Q: What does r2SCAN give for ordered W0.75Mo0.25 (space group Immm, no. 71)?
A: The N(EF) is 0.40 per eV per atom.